First-principles data

At the transition-state theory on HSE06-D3(BJ)//r2SCAN+rVV10 with a ωB97M-V cluster correction level, the reaction CH3* + H* → CH4(g) (recombinative desorption) at two bonded surface atoms (Ge-CH3 and Ge-H) on otherwise H-passivated Ge(110) surface (periodic surface cell, 1.36 nm²) (remark: r2SCAN+rVV10 missed its lab check on barriers; a higher saddle may lie on the way; the surface rearranged as it relaxed) shows a log10 of the rate constant of crossing the barrier in s⁻¹ (300 °C) of -11.1, a log10 of the rate constant of crossing the barrier in s⁻¹ (400 °C) of -7.5 and a log10 of the rate constant of crossing the barrier in s⁻¹ (500 °C) of -4.8.
According to transition-state theory on RPBE//r2SCAN+rVV10, the reaction Ga (second layer) + Si (top layer) → Ga (top layer) + Si (second layer) (direct exchange between the top two layers; the two bonded atoms swap places directly, with no adatom or vacancy to help) on clean Si(001)-2×1, strained by +3.0% in its plane (2.51 nm² cell) (remark: not checked against measurements; a bare dimer is flat rather than buckled in some state; a structure isn't fully relaxed; its electronic state is in doubt; on this stretched face a flat dimer may be lower; other bonds change too) has a log10 of the rate constant of crossing the barrier in s⁻¹ (400 °C) of 3.7, a log10 of the rate constant of crossing the barrier in s⁻¹ (600 °C) of 5.9, a log10 of the rate constant of crossing the barrier in s⁻¹ (800 °C) of 7.4 and a log10 of the rate constant of crossing the barrier in s⁻¹ (1000 °C) of 8.3.
According to transition-state theory on HSE06-D3(BJ)//r2SCAN+rVV10, the reaction H* + H* → H2(g) (recombinative desorption) at neighbouring atoms of two dimers in one row (Si-H and Sn-H) on H-passivated Si(001)-(2×1) (periodic surface cell, 2.36 nm²) (remark: r2SCAN+rVV10 missed its lab check on barriers) has a log10 of the rate constant of crossing the barrier in s⁻¹ (400 °C) of 1.3, a log10 of the rate constant of crossing the barrier in s⁻¹ (600 °C) of 4.1, a log10 of the rate constant of crossing the barrier in s⁻¹ (800 °C) of 5.9 and a log10 of the rate constant of crossing the barrier in s⁻¹ (1000 °C) of 7.2.
At the transition-state theory on rev-vdW-DF2//r2SCAN+rVV10 level, the reaction H* + H* → H2(g) (recombinative desorption) at neighbouring atoms of two dimers in one row (Ge-H and Ge-H) on H-covered Ge(001) with 2×1 reconstruction, in which the first atom is dimerized with one Ga atom (Ga left uncapped by H, simulation cell 2.56 nm² in area) (remark: r2SCAN+rVV10 missed its lab check on barriers) shows a log10 of the rate constant of crossing the barrier in s⁻¹ (300 °C) of 2.2, a log10 of the rate constant of crossing the barrier in s⁻¹ (400 °C) of 3.8 and a log10 of the rate constant of crossing the barrier in s⁻¹ (500 °C) of 5.1.
At the transition-state theory on r2SCAN+rVV10 level, the reaction Ni(CO)4 → Ni(CO)3* + CO* (dissociative adsorption) on Ir(111) surface, no adsorbates or surface termination groups (periodic surface cell, 1.02 nm²) (remark: this method missed its lab check on barriers) shows a log10 of the rate constant of crossing the barrier in s⁻¹ (from the adsorbed state, 100 °C) of 11.4, a log10 of the rate constant of crossing the barrier in s⁻¹ (from the adsorbed state, 200 °C) of 11.5, a log10 of the rate constant of crossing the barrier in s⁻¹ (from the adsorbed state, 300 °C) of 11.5 and a log10 of the rate constant of crossing the barrier in s⁻¹ (from the adsorbed state, 400 °C) of 11.6.
At the transition-state theory on RPBE//r2SCAN+rVV10 level, the reaction C2H5* → H* + C2H4(g) (β-hydride elimination; the group's β H atom goes to a surface P atom that is bonded to its site) at two bonded surface atoms (In-C2H5 and bare P) on otherwise clean InP(110) (1.47 nm² cell) (remark: not checked against measurements; the reference surface relaxed to a lower form) shows a log10 of the rate constant of crossing the barrier in s⁻¹ (400 °C) of 5.3, a log10 of the rate constant of crossing the barrier in s⁻¹ (550 °C) of 6.7 and a log10 of the rate constant of crossing the barrier in s⁻¹ (700 °C) of 7.6.
According to transition-state theory on r2SCAN+rVV10, the reaction Cl* + H* → HCl(g) (recombinative desorption) at two neighbouring rebonded atoms at a step's foot (Si-Cl and Si-H) on otherwise Cl-covered Si(001)-2×1 with rebonded SB steps (4.73 nm² cell) (remark: this method missed its lab check on barriers; the products lie above the transition state; the saddle may be that of another motion) has a log10 of the rate constant of crossing the barrier in s⁻¹ (400 °C) of -8.0, a log10 of the rate constant of crossing the barrier in s⁻¹ (600 °C) of -2.9, a log10 of the rate constant of crossing the barrier in s⁻¹ (800 °C) of 0.4 and a log10 of the rate constant of crossing the barrier in s⁻¹ (1000 °C) of 2.6.
At the transition-state theory on ωB97M-V//r2SCAN+rVV10 level, the reaction N-H* + GaEt3 → N-GaEt2* + C2H6 (first ligand exchange) on β-Si3N4(0001), surface coverage 6.0 NH2 nm⁻² and 6.0 NH nm⁻² (periodic surface cell, 1.50 nm²) (remark: r2SCAN+rVV10 missed its lab check on barriers) shows a log10 of the rate constant of crossing the barrier in s⁻¹ (from the adsorbed state, 100 °C) of -7.1, a log10 of the rate constant of crossing the barrier in s⁻¹ (from the adsorbed state, 200 °C) of -2.9, a log10 of the rate constant of crossing the barrier in s⁻¹ (from the adsorbed state, 300 °C) of -0.2 and a log10 of the rate constant of crossing the barrier in s⁻¹ (from the adsorbed state, 400 °C) of 1.7.
According to transition-state theory on rev-vdW-DF2//r2SCAN+rVV10, the etch step *RuF3 + *F → RuF4(g) (the Ru is an adatom, and takes F from the terrace) on (0001) surface of ruthenium carrying 4.0 F per nm² on the terrace (1.01 nm^2 surface supercell) (remark: not checked against measurements; a higher saddle may lie on the way; a structure isn't fully relaxed; its electronic state is in doubt; the products lie above the transition state) has a log10 of the rate constant of crossing the barrier in s⁻¹ (25 °C) of 1.8, a log10 of the rate constant of crossing the barrier in s⁻¹ (250 °C) of 6.4 and a log10 of the rate constant of crossing the barrier in s⁻¹ (600 °C) of 8.8.
At the transition-state theory on HSE06-D3(BJ)//r2SCAN+rVV10 level, the etch step (*O)Si(CH3)3 + HCl(g) + H2O(g) → (*O)SiCl(CH3)2 + CH4(g) + H2O(g) (HCl replacing CH3, with H2O as the proton's relay) on α-cristobalite SiO2(101) with 2.4 OSiMe3 and 2.4 OH per nm² (1.63 nm² cell) (remark: r2SCAN+rVV10 missed its lab check on barriers; a higher saddle may lie on the way) shows a log10 of the rate constant of crossing the barrier in s⁻¹ (from the adsorbed state, 25 °C) of -27.6, a log10 of the rate constant of crossing the barrier in s⁻¹ (from the adsorbed state, 250 °C) of -10.3 and a log10 of the rate constant of crossing the barrier in s⁻¹ (from the adsorbed state, 600 °C) of -1.2.
At the transition-state theory on RPBE//r2SCAN+rVV10 level, the reaction H2O(g) → OH* + H* (dissociative adsorption) at the two atoms of one dimer (bare Ge and bare Ge) on clean Si(001)-(2×1) (periodic surface cell, 2.36 nm²) (remark: r2SCAN+rVV10 missed its lab check on barriers; the adsorbed state is at another site) shows a log10 of the rate constant of crossing the barrier in s⁻¹ (from the adsorbed state, 400 °C) of 5.3, a log10 of the rate constant of crossing the barrier in s⁻¹ (from the adsorbed state, 600 °C) of 7.0 and a log10 of the rate constant of crossing the barrier in s⁻¹ (from the adsorbed state, 800 °C) of 8.0.
At the transition-state theory on ωB97M-V//r2SCAN+rVV10 with a CCSD(T) cluster correction level, the reaction BH2* → BH* + H* (decomposition of an adsorbed fragment; the group's H moves to a surface C atom that is two bonds from its site) at two neighbouring top atoms (C-BH2 and bare C) on 4H-SiC(000-1), otherwise H-terminated (periodic surface cell, 0.98 nm²) (remark: r2SCAN+rVV10 missed its lab check on barriers) shows a log10 of the rate constant of crossing the barrier in s⁻¹ (1100 °C) of 8.6, a log10 of the rate constant of crossing the barrier in s⁻¹ (1350 °C) of 9.3 and a log10 of the rate constant of crossing the barrier in s⁻¹ (1600 °C) of 9.8.